First-principles data

Calculations on Hf3ZrN4 [Pmmm] with optB88-vdW yield a density of states within about 0.4 eV of the Fermi level of 0.298 states/eV per atom. Calculations on In at the Al position (In_{Al}) in Heusler VMn2Al (site fraction 1/8) with AM05 (remark: doubtful) yield a density of states within about 0.4 eV of the Fermi level of 0.730 states/eV per atom, a spin polarisation near the Fermi level of -74.00 %, a net spin moment of the cell of 15.91 μB and a largest spin moment on one atom of 1.386 μB. Calculations on Cu at the Ni position (Cu_{Ni}) in Li4NiHg2Sn [No. 160] (site fraction 1/4) with DFT-PBEsol yield a density of states within about 0.4 eV of the Fermi level of 0.332 states/eV per atom. Calculations on ordered Zr0.5Ti0.5Se1.5Te0.5 [No. 6] with r2SCAN+rVV10 yield a density of states within about 0.4 eV of the Fermi level of 0.272 states/eV per atom. With DFT-PBE, we obtain for O at the N position (O_{N}) (next to 3 Mo and 3 W) in W2MoN3 [No. 31] (16.7% O substitution) a density of states within about 0.4 eV of the Fermi level of 0.365 states/eV per atom. With DFT-PBEsol, we obtain for Ni at the Pd position (Ni_{Pd}) in NbPdSi [No. 62] (12.5% Ni substitution) a density of states within about 0.4 eV of the Fermi level of 0.572 states/eV per atom. Calculations on P at the C position (P_{C}) (next to 6 Nb) in HfNbAlC [No. 164] (site fraction 1/8) with DFT-PBE yield a density of states within about 0.4 eV of the Fermi level of 0.383 states/eV per atom. With DFT-PBEsol, we obtain for a neutral vacancy on the Ta sublattice (V_{Ta}) in TiTaSi2 [No. 187] (36-site supercell) a density of states within about 0.4 eV of the Fermi level of 0.541 states/eV per atom.